DFT-r2SCAN run on NbN [P-6m2], Pd migration by the vacancy mechanism, on N's site, paired with a vacancy of N (remark: this method missed its lab check; an upper bound) finished: activation energy for diffusion with a frozen-in vacancy concentration = 2.72 eV
PBEsol on r²SCAN geometries run on interstitial Ag atom in phosphosilicate glass with P/Si ratio 1/8, Fermi level at mid-gap (remark: not checked against measurements; the glass is a bond-switching model) finished: charge state with the lowest formation energy = 1 e
r²SCAN+rVV10 run on fluorinated monoclinic ZrO₂(1̄11), with 18.0 F per nm², etch step HF(g) → F (on 1 Zr) + H (on 1 O), with the surface's Zr-F and Zr-F formed, and O-Zr and Zr-F parted (HF splitting its H-F bond, starting over Zr and O), 1.33 nm² cell (remark: the saddle covers only a later part of the step; the surface is metastable, as it has a lower form) finished: calculated energy gap E_g of the thin slab with its surface states at the transition state = 4.54 eV
DD-r²SCAN run on zinc-blende GaP [F4̄3m], Nb_Ga defect, net spin 1 μB at charge +1 and 2 μB at charge 0 finished: (+/0) thermodynamic transition level above the valence band edge = 0.50 eV, (+/0) thermodynamic transition level below the conduction band edge = 1.85 eV
LAK on r²SCAN geometries run on amorphous InGaZnO_x (In/Ga/Zn molar ratio 3/1/1), O atom (bonded to 2 In and 2 Ga; 3.90 Å from the defect) at an O vacancy holding one H (charge +1; as H on metal; the missing O was bonded to 3 In; nearest metals In at 2.0 Å, In at 2.1 Å, In at 2.3 Å, Zn at 2.8 Å and Ga at 3.3 Å) (remark: such values missed their lab check; a learned potential made the glass; includes a lasting rearrangement of the glass) finished: oxygen-17 quadrupolar coupling C_Q = -3.38 MHz
r²SCAN ΔSCF on r²SCAN+rVV10 geometries run on pristine monoclinic HfO₂(1̄11), C atom (bonded to 3 C and Pt) of intact adsorbed Pt(MeCp)Me3, coverage 0.76 per nm² (remark: its lab check passed, but had no case like this) finished: C 1s core-level binding energy (CLBE, from the surface's pre-adsorption vacuum level, aligned to one measured peak) = 290.50 eV
HSE06 at r²SCAN's lattice run on wurtzite AlN [P6₃mc], Si_Al–Be_Al, charge +1, Cs symmetry finished: average distance between the defect Be atom and 2 neighboring N atoms = 1.699 Å, average distance between the defect Si atom and 4 neighboring N atoms = 1.776 Å
HISS run on interstitial O in non-crystalline In-Ga oxide of metal ratio In:Ga = 1:1, at a site where it rests at charge 0 as a peroxide ion, with O bonded to In at 2.26 Å, In at 2.31 Å, In at 2.41 Å, and O bonded to In at 2.16 Å, In at 2.30 Å (remark: a learned potential made the glass; not checked against measurements, and a related check on crystals missed; one site in one model) finished: (0/2−) thermodynamic transition level below the conduction band edge = 1.47 eV, (0/2−) thermodynamic transition level above the valence band edge = 2.10 eV
ωB97X-D3(BJ) run on gas-phase reaction W(OH)₃Br₂ + H₂O → W(OH)₄Br + HBr finished: transition-state entropy at 298 K and 1 bar (relative to the separated reactants, doublet path, step 1 of 2) = -167.1 J/(mol K), zero-point contribution to the transition-state enthalpy (relative to the separated reactants, doublet path, step 1 of 2) = 5.0 kJ/mol
ωB97M-V/SMD//B3LYP-D4 with 12 explicit outer waters run on reaction [ScCl(H₂O)₅]²⁺ ⇌ [ScCl(OH)(H₂O)₄]⁺ + H⁺ in aqueous solution (remark: this method missed its lab check; the method's mean absolute error on like measurements is 1.6 log units) finished: acid ionization constant (pK_a) at 25 °C = 3.6, standard-state reaction Gibbs free energy (25 °C) = 20.7 kJ/mol
ωB97M-V//ωB97X-D3(BJ) run on the gas-phase dissociation CoCp(chd) → Co(chd) + Cp, chd: 1,3-cyclohexadiene (remark: not checked against measurements; the double hybrid and the other functionals disagree; a ground state's spin is unsure) finished: 0 K bond dissociation energy = 4.19 eV
ωB97M-V//ωB97X-D3(BJ) run on vapor-phase oxidative addition (OA) step RhH(PF₃)₃ + HI → RhH₂I(PF₃)₃ (remark: this method missed its lab check on transition metals' reaction enthalpies) finished: ΔH_rxn at 298 K = -110.5 kJ/mol, free enthalpy of reaction Δ_rG at 100 °C and 1 bar = -46.9 kJ/mol, free enthalpy of reaction Δ_rG at 200 °C and 1 bar = -29.3 kJ/mol, free enthalpy of reaction Δ_rG at 300 °C and 1 bar = -11.6 kJ/mol, free enthalpy of reaction Δ_rG at 400 °C and 1 bar = 6.1 kJ/mol
harmonic transition-state theory on optB88-vdW//rev-vdW-DF2 run on the reaction cyclo[C(CF3)CHC(CF3)OSiHO]* → cyclo[C(CF3)CHC(CF3)OSiO]* + H* on Cu(111) (remark: the same calculation in rev-vdW-DF2 missed its lab check on barriers) finished: log10(k_f/s⁻¹) at 200 °C = 7.9, log10(k_f/s⁻¹) at 300 °C = 8.9, log10(k_f/s⁻¹) at 400 °C = 9.7, log10 k_b (s⁻¹ per site, unit coverages) at 300 °C = 11.2
HSE06 ΔSCF on r²SCAN+rVV10 geometries run on clean silicon (111) surface with its 2×2 adatom–rest-atom reconstruction, Cl atom (bonded to Si of the surface) of reacted MoO2Cl2 (split into ClMoO2 (on Si) and Cl (on Si)), coverage 0.65 per nm² (remark: its lab check passed, but had no case like this; the real surface's full reconstruction is left out; other products may be lower; less sure, as electrons probably drifted into a level that the hole pulls down) finished: Cl 2p3/2 core-level binding energy (CLBE, from the surface's pre-adsorption vacuum level, aligned to one measured peak) = 203.69 eV
DFT-HSE06 run on near-interface Si vacancy, SiO₂ on the polar faces of 4H SiC, model no. 3, 5.8 Å into the 4H-SiC from interface 1, the Si face, (0001), of 4H-SiC against SiO2, at a site bonded to 4 C (remark: one site in one model; the defect moves or rebonds away from this site; this method missed its lab check) finished: effective correlation energy U for defect charge q = -1 = 0.18 eV
DFT-HSE06 run on beta-Ga₂O₃, V_O–C_O, on the O site with 4 Ga neighbours at a mean 2.01 Å and the O site with 3 Ga neighbours at a mean 1.87 Å, net spin 1 μB at charge +3 and 0 μB at charge +2 (remark: one charge is never the lowest (negative U); the pair isn't bound at some charges; such energies were too low in their lab check) finished: vertical emission energy for radiative electron capture at charge state +3 = 1.78 eV
DFT-r2SCAN run on S diffusion along the coincidence interface of Rh(111) with N-terminated wurtzite AlN(000-1), matched at 4:3 surface cells, rotated by 30°, AlN strained by -0.1% and -0.1% (remark: this method missed its lab check; an idealized interface; may depend on the cell's width) finished: segregation energy, E_seg, with respect to the most stable bulk site in Rh (negative for attraction) = -1.76 eV
RPBE//rev-vdW-DF2 run on reaction IrCl(CO)3* → Ir(CO)3* + Cl* on Si-terminated IrSi(011) (axes b < a < c) precovered with 7.6 Cl per nm², 1.57 nm² cell (remark: the barrier may be far too high, as the path may not begin at the reactant's lowest pose; the layer rearranges into a higher form than its reference, and a lower one may exist) finished: transition-state energy referenced to the vapour-phase reactant = 3.03 eV
DFT-PBEsol run on NH₂/NH-terminated β-Si₃N₄(0001) (6.0 NH₂ nm⁻², 6.0 NH nm⁻²), band of the N-H stretch of hydrogen-bonded NH2 bonded to Hf and Si (one mode per cell) at the reacting site before the step N-HfCl(NH2)2* + NH3 → N-Hf(NH2)3* + HCl (earlier: HfCl4 binds at N-H and loses Cl as HCl, then NH3 replaces the grafted group's Cl with NH2, releasing HCl (twice)), 1.5 nm² cell finished: d_avg of the bonds involved in the stretching mode = 1.056 Å
ωB97M-V/SMD//B3LYP-D4 with 12 explicit outer waters run on [Sr(C₅H₇O₂)(OH)(H₂O)₅] species in an aqueous medium, dodecahedral, singlet, ligand bound by 2 carbonyl O; ligand, in any protonation state: acetylacetonate finished: summed IAO partial charge of the outer waters = -0.13 e
HSE06 at r²SCAN's lattice run on A-La₂O₃, Y_La–Al_La, charge 0, C1 but nearly Cs symmetry finished: average distance between the defect Al atom and 4 neighboring O atoms = 1.797 Å
LC-ωPBE-D3(BJ)/SMD//B3LYP-D4 run on Si–Si bond scission by NH₂O⁻ in water for the silicon model cluster SiH(OH)₂–SiH₃, 3 further explicit waters, etchant at 1 mol/L, associative path (remark: this method missed its lab check; the change with temperature is unreliable) finished: log₁₀(k_TST/s⁻¹) per bond (80 °C, [etchant] = 1 M) = 5.9
rev-vdW-DF2 run on adsorbed HI on Al-terminated NiAl(100) (remark: some starts fell apart, so it may be short-lived) finished: ΔE_ZPE upon adsorption = 0.01 eV, net QTAIM charge on the adsorbate = -0.11 e, adsorption-induced work function shift Δφ for a surface area of 1.0 nm² per adsorbate = -0.23 eV, maximum harmonic vibrational wavenumber of the adsorbate = 1910 cm-1
DFT-r2SCAN run on 4H-SiC, Mg_Si–F_C, 4H polytype, charge -1, on the C site with 4 Si at 1.89 Å and the Si site with 4 C at 1.89 to 1.90 Å (remark: such values missed their lab check) finished: Si 2p binding-energy shift from the defect-free crystal in the initial-state approximation (average of 2 atoms 3.2 Å from the defect center) = -0.64 eV, Si 2p initial-state CLS (binding-energy scale, perfect-crystal reference) of one atom at a distance of 3.4 Å from the defect centre = -0.62 eV, Si 2p binding-energy shift from the defect-free crystal in the initial-state approximation (average of 2 atoms 3.7 Å from the defect center) = -0.64 eV, Si 2p initial-state CLS (binding-energy scale, perfect-crystal reference) of one atom at a distance of 3.8 Å from the defect centre = -0.57 eV, C 1s initial-state CLS (binding-energy scale, perfect-crystal reference) of one atom at a distance of 3.8 Å from the defect centre = 0.08 eV